Calculated properties

Compound  Space group  System  Method  Result
YPt2Si  Pnma  (101) surface  r²SCAN  Ead of H using r²SCAN -0.56 eV; DFT-r2SCAN OOH adsorption energy 1.675 eV; E_ads(H) − E_ads(OOH) (r²SCAN) -2.24 eV
cubic gadolinium nickel silicide Gd₃Ni₆Si₂  Im-3m, No. 229  (110) face  r²SCAN  Ead of H using r²SCAN -1.236 eV; DFT-r2SCAN CO adsorption energy -2.64 eV; E_ads(H) − E_ads(CO) (r²SCAN) 1.40 eV
tetragonal Ti-Ta-Cu compound TiTaCu  P4/nmm, No. 129  (001) face  r²SCAN  Ead of H using r²SCAN -0.773 eV
orthorhombic ScCo₂GeC  Cmcm, No. 63  (112) face  r²SCAN  Ead of H using r²SCAN -1.021 eV; DFT-r2SCAN CO adsorption energy -2.56 eV; E_ads(H) − E_ads(CO) (r²SCAN) 1.54 eV
triclinic Fe-Co-Ni compound FeCo₄Ni₇  P-1, No. 2  (001) face  r²SCAN  Ead of H using r²SCAN -0.58 eV; Ead of O using r²SCAN -0.23 eV; r²SCAN adsorption energy difference ΔE_H* − ΔE_O* -0.35 eV
tetragonal barium scandium nickel phosphide BaScNi₄P₄  P4/mmm, No. 123  (001) face  r²SCAN  Ead of H using r²SCAN 0.09 eV; Ead of S using r²SCAN -1.493 eV; r²SCAN adsorption energy difference ΔE_H* − ΔE_S* 1.58 eV
tetragonal Gd-Ni-Zn compound Gd₂Ni₂Zn  P4/mbm, No. 127  (001) face, slab: large  r²SCAN  Ead of H using r²SCAN -0.85 eV; Ead of S using r²SCAN -3.82 eV; r²SCAN adsorption energy difference ΔE_H* − ΔE_S* 2.97 eV
Pd13Hg3  I4/mmm  (102) surface, slab: large  r²SCAN  Ead of H using r²SCAN -0.70 eV; Ead of O using r²SCAN 1.16 eV; r²SCAN adsorption energy difference ΔE_H* − ΔE_O* -1.86 eV